Computed values

Task: estimate the DFT-r2SCAN result for amorphous As5Se90S5 (remark: a learned potential made the glass).
Answer: static dielectric constant 8.46

Q: What does DFT-r2SCAN give for melt-quenched amorphous (SiO2)0.659(B2O3)0.136(GeO2)0.205 (remark: a learned potential made the glass)?
A: The static dielectric constant is 4.26.

Task: estimate the DFT-r2SCAN result for melt-quenched amorphous SiO0.068N1.288 (remark: a learned potential made the glass).
Answer: static dielectric constant 8.27

Task: estimate the DFT-r2SCAN result for melt-quenched amorphous SiO0.918N0.721 (remark: a learned potential made the glass).
Answer: static dielectric constant 6.13

Task: estimate the DFT-r2SCAN result for melt-quenched amorphous Ge21Sb22Te29Se28 (at.%) (remark: a learned potential made the glass).
Answer: static dielectric constant 30.0

Task: estimate the DFT-r2SCAN result for melt-quenched amorphous Ge15Sb35Se50 (at.%) (remark: a learned potential made the glass).
Answer: static dielectric constant 28.4

Q: What does DFT-r2SCAN give for melt-quenched amorphous Hf0.5Lu0.39Si0.11O0.722N0.722 (remark: a learned potential made the glass)?
A: The static dielectric constant is 18.9.

Task: estimate the DFT-r2SCAN result for melt-quenched amorphous (SiO2)0.837(Y2O3)0.105(Al2O3)0.058 (remark: a learned potential made the glass).
Answer: static dielectric constant 6.37

Q: What does DFT-r2SCAN give for melt-quenched amorphous Ge6Se94 (at.%) (remark: a learned potential made the glass)?
A: The static dielectric constant is 7.76.

Q: What does DFT-r2SCAN give for amorphous H46C27Si17O10 at 2.289 g/cm³ (remark: a learned potential made the glass)?
A: The static dielectric constant is 5.49.

Task: estimate the DFT-r2SCAN result for melt-quenched amorphous (SiO2)0.701(Y2O3)0.162(B2O3)0.084(Al2O3)0.052 (remark: a learned potential made the glass).
Answer: static dielectric constant 7.38

Q: What does DFT-r2SCAN give for melt-quenched amorphous Si0.63Al0.22B0.1Y0.05O0.511N0.87 (remark: a learned potential made the glass)?
A: The static dielectric constant is 8.07.

Q: What does DFT-r2SCAN give for melt-quenched amorphous Al0.48Si0.27Y0.25O1.189N0.297 (remark: a learned potential made the glass)?
A: The static dielectric constant is 10.7.

Q: What does DFT-r2SCAN give for amorphous Zn80In11Si9 oxide (remark: a learned potential made the glass)?
A: The static dielectric constant is 11.9.

Q: What does DFT-r2SCAN give for melt-quenched amorphous (SiO2)0.742(B2O3)0.195(P2O5)0.063 (remark: a learned potential made the glass)?
A: The static dielectric constant is 3.73.

Q: What does DFT-r2SCAN give for melt-quenched amorphous (ZrO2)0.5(PbO)0.27(TiO2)0.23 (remark: a learned potential made the glass)?
A: The static dielectric constant is 24.6.

Task: estimate the DFT-r2SCAN result for amorphous La54Zr46 oxynitride with 12% N (remark: a learned potential made the glass).
Answer: static dielectric constant 25.1

Task: estimate the DFT-r2SCAN result for amorphous La64Hf36 oxide (remark: a learned potential made the glass).
Answer: static dielectric constant 24.2

Q: What does DFT-r2SCAN give for melt-quenched amorphous (La2O3)0.333(TiO2)0.56(ZrO2)0.107 (remark: a learned potential made the glass)?
A: The static dielectric constant is 23.5.

Task: estimate the DFT-r2SCAN result for amorphous Si50La30B20 oxynitride with 11% N (remark: a learned potential made the glass).
Answer: static dielectric constant 10.8

Task: estimate the DFT-r2SCAN result for amorphous Si88Al7B5 oxide (remark: a learned potential made the glass).
Answer: static dielectric constant 3.80

Task: estimate the DFT-r2SCAN result for melt-quenched amorphous Ge27Te28S45 (at.%) (remark: a learned potential made the glass).
Answer: static dielectric constant 9.86

Task: estimate the DFT-r2SCAN result for amorphous Hf46Ta38Si16 oxide (remark: a learned potential made the glass).
Answer: static dielectric constant 15.3

Task: estimate the DFT-r2SCAN result for melt-quenched amorphous (SiO2)0.693(Y2O3)0.196(Al2O3)0.111 (remark: a learned potential made the glass).
Answer: static dielectric constant 7.88

Q: What does DFT-r2SCAN give for melt-quenched amorphous (TiO2)0.585(La2O3)0.17(HfO2)0.246 (remark: a learned potential made the glass)?
A: The static dielectric constant is 26.5.

Q: What does DFT-r2SCAN give for melt-quenched amorphous Mg0.35Si0.3B0.27Al0.08O1.073N0.268 (remark: a learned potential made the glass)?
A: The static dielectric constant is 6.29.

Q: What does DFT-r2SCAN give for melt-quenched amorphous Si0.6B0.4O0.938N0.575 (remark: a learned potential made the glass)?
A: The static dielectric constant is 4.84.

Task: estimate the DFT-r2SCAN result for melt-quenched amorphous ZnO–In2O3 (79.5 mol% ZnO, 20.5 mol% In2O3) (remark: a learned potential made the glass).
Answer: static dielectric constant 13.5

Q: What does DFT-r2SCAN give for melt-quenched amorphous (Al2O3)0.346(SiO2)0.462(Y2O3)0.192 (remark: a learned potential made the glass)?
A: The static dielectric constant is 8.82.

Q: What does DFT-r2SCAN give for amorphous Si23Ag20S57 (remark: a learned potential made the glass)?
A: The static dielectric constant is 9.27.

Task: estimate the DFT-r2SCAN result for melt-quenched amorphous (Nb2O5)0.291(La2O3)0.283(HfO2)0.425 (remark: a learned potential made the glass).
Answer: static dielectric constant 23.1

Q: What does DFT-r2SCAN give for amorphous Zn62W20Ga18 oxide (remark: a learned potential made the glass)?
A: The static dielectric constant is 12.2.